DFT results

Q: What does r2SCAN+rVV10 give for hexagonal Nb2TaMnS6 (space group P6322, #182)?
A: The density is 5.65 g/cm³, the energy above competing phases is -1 meV/atom, the cohesive energy is 5.71 eV/atom and the states at Fermi level is 0.31 per eV per atom.

Q: What does r2SCAN+rVV10 give for hexagonal CuWO6N (space group P-62m, #189)?
A: The density is 5.33 g/cm³, the energy above competing phases is 344 meV/atom, the cohesive energy is 4.79 eV/atom and the states at Fermi level is 0.29 per eV per atom.

Q: What does DFT-r2SCAN give for trigonal Mg2O (space group P-3m1, #164)?
A: The density is 2.66 g/cm³, the energy above competing phases is 259 meV/atom, the cohesive energy is 3.81 eV/atom and the states at Fermi level is 0.12 per eV per atom.

Task: estimate the DFT-r2SCAN result for monoclinic Ti4Sc3N8 (space group C2/m, #12).
Answer: density 4.51 g/cm³, cohesive energy 6.51 eV/atom and states at Fermi level 0.149 per eV per atom

Q: What does DFT-r2SCAN give for hexagonal Mo3Ge2 (space group P63/mmc, #194)?
A: The density is 9.16 g/cm³, the energy above competing phases is 228 meV/atom, the cohesive energy is 4.85 eV/atom and the states at Fermi level is 0.68 per eV per atom.

Q: What does DFT-r2SCAN give for rhombohedral Co15Mn2Sm2 (space group R-3m, #166)?
A: The density is 8.67 g/cm³, the energy above competing phases is 8 meV/atom and the states at Fermi level is 0.59 per eV per atom.

Task: estimate the DFT-r2SCAN result for RbCeHgO3 (space group Amm2).
Answer: density 6.93 g/cm³, energy above competing phases 54 meV/atom, cohesive energy 4.57 eV/atom and states at Fermi level 0.37 per eV per atom

In the lab, Tm2S3 (novel type) shows a density of 6.06 g/cm³ (after shock compression).
Task: estimate the r2SCANh result for Tm2S3 (space group P63/mcm).
Answer: density 5.35 g/cm³ and energy above competing phases 118 meV/atom